Computed values

crystal & case & theory & result \\
\hline
aniline inhibitor adsorbed on uncovered Ni(111) & associative (non-dissociative) adsorption at 1.20 nm⁻² & vdW-DF2 & closest bonding distance of adsorbate N to surface Ni 2.18 Å \\
NH3 adsorbed on Ni-terminated δ-Ni2Si(100) (axes b < a < c) & - & rev-vdW-DF2 & shortest interfacial N–Ni bond, adsorbate N to surface Ni 2.00 Å; r(N–H) within the adsorbate 1.02 Å \\